Computed values

We ran r2SCAN+rVV10 on the reaction Pt(MeCp)Me3 → C9H15Pt* + H* (dissociative adsorption) on O-precovered Ru(0001) (0.25 ML, hcp hollows, 2×2 overlayer) (1.01 nm² surface cell) and found that its transition-state Bader charge of the reacting Ru atom is 0.11 e, its transition-state Bader charge of the reacting C atom is -0.16 e and its transition-state Bader charge of the reacting H atom is -0.08 e.